Computed values

MnFe2Pt3 (space group P2/m) | DFT-PBEsol (remark: not the ground state) | ⟨d_NN⟩ (Pt site, 12-fold coordination): 2.685 angstrom